Simulation summary

* tetragonal Si2GeC (P-4m2): DFT-PBEsol (remark: doubtful: the cell and its end members may not have kept one structure) energy of mixing from SiGe and SiC in the F-43m structure 405.4 meV/atom